DFT results

r2SCAN meta-GGA run on FePTe (space group P21/c) finished: bulk modulus = 130 GPa
r2SCAN meta-GGA run on Rh₄La₂SrAs₄ (space group Pmmm, #47) finished: bulk modulus = 103 GPa